Calculated properties

Crystal; Space group; System; Method; Remark; ²⁷Al quadrupolar coupling constant [MHz]; Integrated spin magnetization in the atom's Voronoi volume [electrons]
θ-Al2O3; C2/m; vacancy of Al next to a vacancy of O, charge +2, spin 3/2, on the Al site with 4 O at a mean 1.77 Å and the O site with 3 Al at a mean 1.83 Å, about Cs symmetry, nucleus: Al with 4 O at 1.75 to 1.80 Å, 3.39 Å from the atom with the most spin, mean of 2 alike; PBEsol on HSE06 geometries; the ground state is unsure; -7.99; -0.001
wurtzite AlN; P63mc; Al on N's site, charge +3, spin 1/2, about C1 symmetry, nucleus: Al with 4 N at 1.84 to 1.90 Å, 4.57 Å from the atom with the most spin; PBEsol on HSE06 geometries; this charge is never the stable one; -5.24; 0.009